DFT results

1. HfZr3Ni7Ge6 (R-3m): DFT-PBEsol (remark: doubtful: it includes the strain energy of another functional's geometry) energy relative to the composition-weighted average of Hf$_{4}$Ni$_{7}$Ge$_{6}$ and Zr$_{4}$Ni$_{7}$Ge$_{6}$ in their Im$\bar{3}$m forms -0.708 meV atom⁻¹